First-principles data

| Crystal | Space group | Case | Method | Result |
|---|---|---|---|---|
| Mo₅Si₃ | I4/mcm | W₅Si₃-type, uniaxial tension along [001], other stress components relaxed | r2SCAN meta-GGA | distance between the Mo-Mo neighbours that the load stretches most (at 0% tensile strain) 2.447 Å; distance between the Mo-Mo neighbours that the load stretches most (at 1% tensile strain) 2.472 Å; distance between the Mo-Mo neighbours that the load stretches most (at 2.5% tensile strain) 2.508 Å; distance between the Mo-Mo neighbours that the load stretches most (at 5% tensile strain) 2.569 Å; distance between the Mo-Mo neighbours that the load stretches most (at 7.5% tensile strain) 2.631 Å |
| Mo | Im-3m | ordered substitutional alloy with Nb occupying 1/16 of the Mo sites, uncharged Mo₁₅Nb ordered cell, symmetry Pm-3m, pulled along [100] under uniaxial stress | r2SCAN meta-GGA | distance between the Mo-Mo neighbours that the load stretches most (at 12.5% tensile strain) 3.618 Å; distance between the Mo-Mo neighbours that the load stretches most (at 15% tensile strain) 3.750 Å; distance between the Mo-Mo neighbours that the load stretches most (at 17.5% tensile strain) 3.888 Å |